First-principles data

formula  space group  case  method  remark  largest local spin magnetic moment μ_spin [Bohr magnetons]
wolframite-type ScTaO4  P2/c  Mo_Ta, 1 in 4  r²SCAN  doubtful  0.569